Calculated properties

When substitutional vanadium on the Ti site in Zr3Ti3NiSb2 (P31m) (1 out of 9) is calculated with r2SCAN, the substitution energy is 0.66 eV.

We ran MACE-MPA-0 (machine-learned potential) on Pt substituting for Ni (11-fold site) in Ni5Si2 (P2/m) (1 in 20) and found that its substitution energy is -0.07 eV.

We ran OFR2 on substitutional Hf on the Y site (Hf(Y)) in LaYRu2Zn (Cm) (1 out of 6) (remark: doubtful: it includes the strain energy of another functional's geometry) and found that its substitution energy is 0.18 eV.

We ran r2SCAN+D3(BJ) on substitutional Sb on the Si site (Sb(Si)) in InSiS3 (P-31m) (1 out of 6) and found that its substitution energy is 2.34 eV.